With r²SCAN, we obtain for Zr8N5 in P-4m2, #115 an elongation of the Wulff polyhedron of 1.01, a particle flatness (Wulff model) of 1, a relative area of the most exposed facet family in the Wulff construction of 57 %, an average surface energy of the equilibrium crystal shape of 1.73 J/m^2 and a 5 nm particle formation energy of -1.296 eV per atom.
Calculations on the H interstitial in pyrochlore yttrium ruthenate with r2SCAN+U yield an E_bind (single H interstitial) of -0.49 eV, a lattice volume expansion due to a single hydrogen interstitial of 5.2 Å^3 and a difference in total cell magnetic moment (with minus without one interstitial H atom) of 1 Bohr magnetons.
Calculations on the (111) Hg3Tl surface in Pm-3m, #221 with r²SCAN (remark: on (111), O next to Hg and Tl, H to Hg) yield a DFT-r2SCAN reaction barrier for H2O dissociation from the adsorbed molecular precursor of 2.05 eV, a DFT-r2SCAN reaction barrier for H2O dissociation starting from the free molecule and clean surface of 1.85 eV, a r2SCAN dissociative adsorption energy of H2O (adjacent fragments) of 1.47 eV and a TS energy for H2O bond scission calculated with the r2SCAN meta-GGA of 1.849 eV.
Calculations on TaV2C in P-3m1, #164 with r²SCAN yield a total magnetic moment per atom of 0.00 μB per atom.